Simulation summary

DFT (r2SCAN) gives orthorhombic AsCoCuLuP [C2221, orthorhombic] a volume of 14.8 Å³/atom.
SevenNet-0 (machine-learned potential) predicts that TiCoNiZn [I-4m2] has a volume of 12.4 Å³/atom.
hybrid DFT (HSE06) gives LaPbSbO6 [P312] a volume of 14.8 Å³/atom.
DFT (PBEsol) gives monoclinic Ge3Ni2Pd4Si5 [Cm, monoclinic] a volume of 15.0 Å³/atom.